First-principles data

Crystal, Space group, System, Method, Result
hexagonal SnIn2O, P63/mmc, -, MACE-MPA-0 (machine-learned potential), "elastic tensor component C44 8.31 GPa; Voigt-Reuss-Hill Poisson ratio ν_VRH 0.407; speed of sound (longitudinal, polycrystalline) 3.057 km/s; isotropic aggregate V_S 1.211 km/s; θ_D from elastic constants 146.2 K"
hexagonal Ga2Cr, P6/mmm, -, GGA-PBEsol, density of electronic states g(E) within roughly 0.2 eV on either side of the Fermi level 0.576 states/eV per atom; average band velocity magnitude at E_F 3.823 10⁵ m/s; spin polarisation near the Fermi level 34.58 %; elastic tensor component C11 111.6 GPa; elastic tensor component C12 119.6 GPa; elastic tensor component C13 45.23 GPa
tetragonal ZnTiMg, P4/nmm, -, PBEsol+DMFT, calculated band gap 0.00 eV
tetragonal ZnTiSc2N, P4/mmm, -3% uniaxial deformation along [001], r²SCAN, cell volume per atom 15.5 Å³ per atom
CaInBr3, R3m, -, DD-RSH-CAM, calculated E_g^dir 5.673 eV
Ru2NiPdSi2, P4/mmm, -, rMS-RPBEl, cell volume per atom 12.7 Å³ per atom
monoclinic AlCdAgTe3, Cm, -, GGA-PBEsol, electron effective mass m* 0.08 m_0
monoclinic Nb2PtS4Se2, C2/m, +1.2% (010) biaxial strain, r2SCAN+D3(BJ), cell length a 12.32 Å; cell parameter along the b axis 3.298 Å; c-axis lattice parameter 10.06 Å; density ρ 5.984 g cm⁻³; ⟨d_NN⟩ 2.429 Å; distance from sulfur to the closest atom in its first coordination shell 2.328 Å
trigonal GeSn11, P31m, -, r²SCAN, cell volume per atom 34.2 Å³ per atom
hexagonal MoTaC2, P-6m2, -, GGA-PBEsol, density of electronic states g(E) within roughly 0.2 eV on either side of the Fermi level 0.512 states/eV per atom; average band velocity magnitude at E_F 3.714 10⁵ m/s
Y3PdZn2, P4/mmm, +2.4% uniaxial strain along [001], r²SCAN, cell volume per atom 22.4 Å³ per atom
GeSeTe, -, sheet, r2SCAN+rVV10, work function Φ 5.34 eV
cubic InAg7, Fm-3m, -, GGA-PBEsol, compression modulus 113 GPa
monoclinic Pt3Pd5W4, C2, -, SOGGA, cell volume per atom 14.6 Å³ per atom
orthorhombic MoTaN2, Pmm2, "Pmm2-type order, 17% pairs of dissimilar atoms", r²SCAN, E_f -0.86 eV atom⁻¹
trigonal Ga2PdPt3Lu2, P3m1, -, DFT-LDA, cell volume per atom 17.2 Å³ per atom